Simulation summary

[MACE-MPA-0 (machine-learned potential)] Ti2MoWCo6Pt6 (I-42m): polycrystalline shear modulus in the Voigt-Reuss-Hill approximation = 101.5 GPa, VRH-averaged elastic modulus E = 264.8 GPa, highest Γ-point phonon frequency of the simulation cell = 236.2 cm-1, energy of mixing ΔE_mix (reference states: TiMoCo3Pt3 and TiWCo3Pt3, both in space group P-4m2) = 0.284 meV atom⁻¹, Hill-averaged Poisson ratio = 0.305, longitudinal wave velocity of the polycrystalline aggregate = 5.045 km/s
[MS0] Hf2CSb (P6_3/mmc), neutral carbon vacancy, simulation box of 32 atoms: average DOS within approximately ±0.4 eV of the Fermi level = 0.467 states/eV per atom
[PBEsol+DMFT] Zr2Co6B (Fm-3m): max. long-lived d moment (PM state) = 0.272 μB, instantaneous d-shell moment (maximum over sites) = 1.434 μB
[GGA-PBEsol] Lu3In3Te5Se (Cm) (remark: doubtful: it relaxed to a cell whose proportions differ from the given one's by over 8%): formation energy from the elements = -0.91 eV per atom
[PET-OMat-S (machine-learned potential)] Ge7S3SeTe3 (P1), substitutional antimony impurity at the germanium site (next to 1 S and 2 Se), on 1 of 14 sublattice sites (remark: doubtful): substitution energy E_sub = 0.53 eV
[BEEF-vdW] PtSbAs (P21/c), (110) surface, 8.8 Å film: vacuum work function = 4.73 eV
[HSE06 hybrid DFT] Co2Pt (I4/mmm), (110) face, 7.4 Å slab: vacuum work function = 4.66 eV
[DFT-LDA] Ga6AlP3As4 (Imm2), neutral aluminum antisite on the phosphorus site (site 3 of 3), simulation box of 28 atoms (remark: doubtful): net spin magnetization integrated over the cell = 0.217 μB, maximum local spin moment = 0.078 μB